Computed values

With r2SCAN+rVV10, we obtain for Ba3PbTe4 in Pm-3m, No. 221 a formation enthalpy of -1.67 eV/atom.

Calculations on Cu3AgPO2 in P-1, No. 2 with r2SCAN+rVV10 yield a formation enthalpy of -0.82 eV/atom.

Calculations on Ba2SmMgN3 in C2/m, No. 12 with r2SCAN+rVV10 yield a formation enthalpy of -1.00 eV/atom.

With r2SCAN+rVV10, we obtain for ThTe2 in P-62m, No. 189 a formation enthalpy of -1.42 eV/atom.

With r2SCAN+rVV10, we obtain for MgTe in F-43m, No. 216 a formation enthalpy of -1.03 eV/atom. In the lab, MgTe (wurtzite (B4), P63mc) shows a formation enthalpy of -208 kJ/mol (298 K).

Calculations on MoMnSb2 in Pmc21 with r2SCAN+rVV10 yield a formation enthalpy of -0.02 eV/atom.

With DFT (r2SCAN), we obtain for Li3O in P-3m1, No. 164 a formation enthalpy of -1.47 eV/atom.

With DFT (r2SCAN), we obtain for CuGaAl2O5 in P2_1/m, No. 11 a formation enthalpy of -2.50 eV/atom.